DFT results

[r²SCAN] Ca5Au2Cd in I4/mcm: N_3d(E_F) of Ca in states/(eV·Ca atom) = 0.57, N_5d(E_F) of Au in states/(eV·Au atom) = 0.034, N_4d(E_F) of Cd in states/(eV·Cd atom) = 0.006
[r²SCAN] tetragonal Hf4NbC5 in I4/m, #87: N_5d(E_F) of Hf in states/(eV·Hf atom) = 0.16, N_4d(E_F) of Nb in states/(eV·Nb atom) = 0.37, N_2p(E_F) of C in states/(eV·C atom) = 0.16
[r²SCAN] tetragonal La2Au2Zn in P4/mbm, #127: N_5d(E_F) of La in states/(eV·La atom) = 1.21, N_4f(E_F) of La in states/(eV·La atom) = 0.16, N_5d(E_F) of Au in states/(eV·Au atom) = 0.050, N_3d(E_F) of Zn in states/(eV·Zn atom) = 0.006
[r2SCAN+rVV10] monoclinic NH4ReCl6 in C2/c, #15: N_2p(E_F) of N in states/(eV·N atom) = 0.008, N_1s(E_F) of H in states/(eV·H atom) = 0.002, N_5d(E_F) of Re in states/(eV·Re atom) = 1.89, N_3p(E_F) of Cl in states/(eV·Cl atom) = 0.31
[r²SCAN] monoclinic Y2Sc3Sn2 in C2/m, #12: N_4d(E_F) of Y in states/(eV·Y atom) = 0.73, N_3d(E_F) of Sc in states/(eV·Sc atom) = 0.74, N_5s(E_F) of Sn in states/(eV·Sn atom) = 0.006, N_5p(E_F) of Sn in states/(eV·Sn atom) = 0.094
[r²SCAN] BaPd2P2 in P4/mmm: N_5d(E_F) of Ba in states/(eV·Ba atom) = 0.18, N_4d(E_F) of Pd in states/(eV·Pd atom) = 0.12, N_3p(E_F) of P in states/(eV·P atom) = 0.23
[r²SCAN] tetragonal Zr3NbCu2 in P4/mmm, #123: N_4d(E_F) of Zr in states/(eV·Zr atom) = 1.08, N_4d(E_F) of Nb in states/(eV·Nb atom) = 1.48, N_3d(E_F) of Cu in states/(eV·Cu atom) = 0.14
[r²SCAN] cubic ZrTi7N8 in Fm-3m, #225: N_4d(E_F) of Zr in states/(eV·Zr atom) = 0.35, N_3d(E_F) of Ti in states/(eV·Ti atom) = 0.79, N_2p(E_F) of N in states/(eV·N atom) = 0.11
[r²SCAN] tetragonal La2Rh4InSb3 in P-4m2, #115: N_5p(E_F) of Sb in states/(eV·Sb atom) = 0.32
[r²SCAN] cubic La12Co6Cu in Im-3, #204: N_5d(E_F) of La in states/(eV·La atom) = 0.77, N_4f(E_F) of La in states/(eV·La atom) = 0.082, N_3d(E_F) of Co in states/(eV·Co atom) = 0.65, N_3d(E_F) of Cu in states/(eV·Cu atom) = 0.053
[r²SCAN] monoclinic Mg3Pt7 in C2/m, #12: N_5d(E_F) of Pt in states/(eV·Pt atom) = 0.71
[r²SCAN] orthorhombic SrRhC2 in Amm2, #38: N_4d(E_F) of Sr in states/(eV·Sr atom) = 0.090, N_4d(E_F) of Rh in states/(eV·Rh atom) = 0.43, N_2p(E_F) of C in states/(eV·C atom) = 0.12